DFT results

Calculations on GeCSi₆ in Cm with PET-MAD-S 1.6 (machine-learned potential) (remark: doubtful: the cell and its end members may not have kept one structure) yield an enthalpy of mixing ΔH_mix from the C2/m end members GeSi₃ and CSi₃ of -129.9 meV per atom.